Calculated properties

r2SCAN ΔSCF on r2SCAN+rVV10 geometries gives a surface Al atom (bonded to 3 N, and to Cl of the adsorbate; 1.9 Å below the adsorbate-free surface's top heavy atom) beside reacted SiH2Cl2 (split into ClH2Si (on Al and F) and Cl (on Al)) on AlN(0001), with three F for every four top Al atoms (coverage 1.00 per nm²) (remark: its lab check passed, but had no case like this; the slab has an unscreened polarization field; the slab's own field lowers the top's lines by roughly 0.55 eV against the substrate's; its calibration, in a metal, may not carry over; other products may be lower) an Al 2p3/2 core ionization energy (relative to the vacuum level of the surface with no adsorbate, calibrated using one experimental peak) of 80.54 eV. PBEsol ΔSCF on r2SCAN+rVV10 geometries gives a surface Al atom (bonded to 9 Al, and to N of the adsorbate; 0.2 Å above the adsorbate-free surface's top heavy atom; one of 2 alike) beside the adsorbed product of the step N2H4 → NH2* + NH2* (N2H4 dissociates at its N-N bond) on bare Al(111) (coverage 0.91 per nm²) (remark: its lab check passed, but had no case like this; the product may have lower forms) an Al 2p3/2 binding energy (referenced to the Fermi level, calibrated to one measured line) of 73.06 eV and a XPS chemical shift of Al 2p3/2 from the substrate component of 0.42 eV. r2SCAN ΔSCF on r2SCAN+rVV10 geometries predicts that a surface Al atom (bonded to F and 2 O, and to C of the adsorbate; 1.0 Å below the adsorbate-free surface's top heavy atom) beside intact adsorbed MgCp2 on a-Al2O3 with F coverage of 7.2 nm⁻² (at a coverage of 0.90/nm²) (remark: its lab check passed, but had no case like this; one small patch, and a learned potential made the glass; the surface is metastable, as it has a lower form; partly dissociated, with a bond stretched by over 18%; its calibration, in a metal, may not carry over; a bond of the surface opens) has an Al 2p3/2 core ionization energy (relative to the vacuum level of the surface with no adsorbate, calibrated using one experimental peak) of 81.01 eV.